- Hf3Zr5N8 (P-6m2), -0.75% uniaxial strain along [0001]: DFT-r2SCAN volume 12 Å³/atom
- Cu3Ge (P-6m2): MACE-MPA-0 (machine-learned potential) volume 13 Å³/atom